1T-TiS₂ (space group P3̄m1), two-dimensional crystal, layer number N = 1
functional: r²SCAN+D3(BJ)
formation energy: -1.5 eV atom⁻¹

Y₂IrNi (space group P2₁/m)
functional: LDA
remark: doubtful: it includes the strain energy of another functional's geometry
formation energy: -0.6 eV atom⁻¹

ordered Cd₀.₈Hg₀.₂Se₀.₄Te₀.₆ (space group R3m)
functional: r²SCAN+D3(BJ)
remark: doubtful: it includes the strain energy of another functional's geometry
formation energy: -0.5 eV atom⁻¹

ordered Mg₀.₄Cd₀.₄Zn₀.₂S (space group Cm)
functional: PBEsol+D3
remark: doubtful: it includes the strain energy of another functional's geometry
formation energy: -1.0 eV atom⁻¹